Calculated properties

ZnS (space group F-43m), interstitial He at the intrinsic stacking fault on (111), charge 0 by DFT-r2SCAN → Bader charge of He (on the lowest site in the fault) -0.06 e, distance from He to its nearest atom (on the lowest site in the fault) 2.475 Å, Bader charge of He (far from the fault) -0.06 e, distance from He to its nearest atom (far from the fault) 2.395 Å, relaxation volume (far from the fault) 4.5 Å³
amorphous La2O3, one He atom, at one cell's lowest site, centred 2.63 Å from the nearest atom of the undisturbed glass, closest contact He to O 2.67 Å, at rest by r2SCAN+rVV10 (remark: a learned potential made the glass; a structure isn't fully relaxed) → Bader charge of He -0.03 e, largest displacement of an atom of the glass 0.04 Å, strain energy of the glass 0.00 eV